Simulation summary

Crystal & Space group & Theory & Volume [Å³/atom] \\
\hline
LaYBe4C4 (lanthanum yttrium beryllium carbide) & P4/mmm & DFT (r2SCAN) & 10 \\
LiMoN2 & R-3m & DFT (r2SCAN) & 10 \\